{"compound": "third intermediate in the aqueous oxidation of the Ga-P bond of Ga(OH)2(H2O)-PH2 (a cluster model of GaP) by Cl2", "system": "3 further explicit waters, etchant at 1 mol/L, multistep oxidation; at this point: with the bond whole and a new group other than water on the metal after the oxidant has split", "method": "B3LYP-D4/C-PCM", "Ga-P distance (bond to the leaving group) [Å]": 2.464, "Ga-Cl distance (new bond) [Å]": 2.458, "angle between the new bond and the bond to the leaving group [degrees]": 73}
{"compound": "second intermediate of Ga-P bond breaking in the aqueous etching of GaP by HF (modeled with the Ga(OH)2(H2O)-PH2 cluster)", "system": "1 further explicit water, etchant at 1 mol/L, a path on which the metal first binds the new group; at this point: with the bond whole and a new group other than water on the metal", "method": "B3LYP-D4/C-PCM", "Ga-P distance (bond to the leaving group) [Å]": 2.423, "Ga-F distance (new bond) [Å]": 1.826, "angle between the new bond and the bond to the leaving group [degrees]": 105}
{"compound": "second transition state in the aqueous oxidation of the Ga-P bond of Ga(OH)2(H2O)-PH2 (a cluster model of GaP) by H2O2", "system": "3 further explicit waters, etchant at 1 mol/L, multistep oxidation; at this point: Ga-O forms", "method": "B3LYP-D4/C-PCM", "Ga-P distance (bond to the leaving group) [Å]": 2.458, "magnitude of the imaginary frequency [cm-1]": 69, "Ga-O distance (forming bond) [Å]": 2.863, "angle between the forming bond and the bond to the leaving group [degrees]": 177}
{"compound": "first transition state in the aqueous cleavage of the Ga-P bond of Ga(OH)2(H2O)-PH2 (a cluster model of GaP) by acid hydrolysis with H3O⁺", "system": "1 further explicit water, etchant at 1 mol/L, hydrolysis; at this point: H transfer", "method": "B3LYP-D4/C-PCM", "Ga-P distance (bond to the leaving group) [Å]": 2.353, "magnitude of the imaginary frequency [cm-1]": 1108}